Simulation summary

We ran HSE06 on r2SCAN geometries on the 3C polytype of SiC (F-43m) with cadmium substituting for 6.25% of the silicon at a dopant density of 3.0×10²¹ cm⁻³ (neutral dopants on a regular lattice, r2SCAN cell of the dopant-free crystal, SOC off) (remark: not checked against measurements; its carriers are neither clearly free nor bound; the valence band edge is ill-defined) and found that its theoretical lowest min.-spin in-gap IB mean energy, E − E$_{VBM}$ is 0.64 eV, its theoretical bottom of the lowest in-gap impurity band (minority spin) above the VBM is 0.45 eV, its theoretical minority-spin lowest impurity band in the gap, top above the valence band maximum is 1.24 eV, its occupied fraction of the lowest minority-spin defect band inside the band gap is 94 %, its share on Cd of the lowest minority-spin impurity band in the gap is 21 % and its proportion of the lowest in-gap impurity band localised on the neighbours of Cd (minority spin) is 44 %.